DFT (r2SCAN) run on tetragonal Rh2Cu3 (space group I4/mmm) (remark: doubtful) finished: net spin moment = 0.3 μB/atom
MACE-MPA-0 (machine-learned potential) run on tetragonal LaCo2B2 (space group I4/mmm) (remark: without LO-TO splitting) finished: highest phonon wavenumber at q = 0 (without LO–TO splitting) = 560 cm⁻¹